First-principles data

Q: What does r2SCAN give for the zirconium tin silicide Zr6Sn2Si [P-62m]?
A: The ⟨q_Bader⟩(Zr) is 1.00 e, the ⟨q_Bader⟩(Sn) is -1.83 e and the ⟨q_Bader⟩(Si) is -2.32 e.

Q: What does r2SCAN+rVV10 give for BrOPa [C2/m]?
A: The ⟨q_Bader⟩(Pa) is 2.06 e, the ⟨q_Bader⟩(O) is -1.40 e and the ⟨q_Bader⟩(Br) is -0.67 e.

Task: estimate the r2SCAN result for Li2AgTcCl8 [C2/m].
Answer: ⟨q_Bader⟩(Li) 0.92 e, ⟨q_Bader⟩(Ag) 0.84 e, ⟨q_Bader⟩(Tc) 1.74 e and ⟨q_Bader⟩(Cl) -0.55 e

Task: estimate the r2SCAN result for Er2Mn12P7 [P-6].
Answer: ⟨q_Bader⟩(Er) 1.61 e, ⟨q_Bader⟩(Mn) 0.57 e and ⟨q_Bader⟩(P) -1.45 e